First-principles data

r²SCAN gives BaPd₂Ag₃ (P6/mmm, No. 191) a spectral extent of optical hyperbolicity of 0.00 eV and a mean imaginary dielectric constant ε₂ due to interband transitions at wavelengths of 800 to 2500 nm of 21.
r²SCAN gives Zr₂Ni₄AlSi₃ (P4̄m2, No. 115) a per-atom electron population of the occupied Zr(4d) states of 3.1, a DOS-weighted average of E − EF over occupied Zr 4d states of -2.49 eV, a per-atom electron population of the occupied Ni(3d) states of 8.9, a DOS-weighted average of E − EF over occupied Ni 3d states of -2.53 eV, a per-atom electron population of the occupied Al(3p) states of 2.4 and a DOS-weighted average of E − EF over occupied Al 3p states of -4.15 eV.
r²SCAN predicts that Ni₂RhPt₃ (P4/mmm, No. 123) has an ε1 at 633 nm of -18 and an ε2 at 633 nm of 24.
r2SCAN+rVV10 predicts that BaCa2CdCl8 (P2/m) has a me* of 0.69 m_e.